DFT results

r²SCAN gives In2AsSe (space group P4/mmm) a density of 6.71 g/cm^3, an energy relative to the most stable decomposition products of 122 meV per atom, a crystal binding energy relative to isolated atoms of 2.96 eV per atom and a total density of states (TDOS) at E<sub>F</sub> of 0.22 per eV per atom. r2SCAN+U+rVV10 gives a neutral vacant oxygen site (Va<sub>O</sub>) in Co<sub>2</sub>MnSc<sub>6</sub>O<sub>12</sub> (space group I4<sub>1</sub>/amd, No. 141) a vacancy-induced change in total magnetic moment of 0.00 Bohr magnetons. r2SCAN+rVV10 predicts that the (31-1) face of Cs<sub>2</sub>Cu<sub>3</sub>Au<sub>3</sub>S<sub>4</sub> (space group Cm, No. 8) has a surface formation energy of 0.35 J m-2. r²SCAN gives MgCuGa<sub>2</sub> (space group Cmcm, No. 63) a density of 5.93 g/cm^3, an energy relative to the most stable decomposition products of -10 meV per atom, a crystal binding energy relative to isolated atoms of 3.01 eV per atom and a total density of states (TDOS) at E<sub>F</sub> of 0.19 per eV per atom.